{"formula": "CdSnS₂", "sg": "R3m", "case": "fixed CdZnS₂ cell", "xc": "PBEsol", "lowest ω_opt(Γ) (< 0 if imaginary) [1/cm]": 43.32}
{"formula": "Sr₂TeSe", "sg": "P4/mmm", "xc": "PBE", "theoretical E_g [eV]": 1.9}
{"formula": "Ca2ZnN2", "sg": "I4/mmm", "xc": "PBEsol", "lowest ω_opt(Γ) (< 0 if imaginary) [1/cm]": 163.1, "direction-averaged lattice contribution to the thermal conductivity at 300 K [W/m-K]": 11.24, "lattice thermal conductivity κ_⊥ (normal to c) at 300 K [W/m-K]": 9.860, "lattice contribution to the c-axis thermal conductivity at 300 K [W/m-K]": 14.00, "isotopically pure lattice thermal conductivity κ_pure at 300 K, averaged over x, y and z [W/m-K]": 11.97}
{"formula": "BaMg2Sb2", "sg": "P-3m1", "case": "on the lattice of BaMg2Bi2", "xc": "HSE06@PBE", "theoretical E_g [eV]": 1.4}